DFT results

We ran PBEsol on a (1 1 3)-oriented V2Fe4BeSi surface [P4/mmm] (no spin) and found that its electron work function is 4.5 eV. When CuCrO4 [Cmcm] is calculated with r2SCAN+U, the current spin polarization along the optimal direction is 0.00 %, the largest altermagnetic band splitting is 0.00 eV, the average AM spin splitting is 0.000 eV and the stabilization energy of the best altermagnetic state over the best non-altermagnetic state is -2.0 meV per magnetic atom.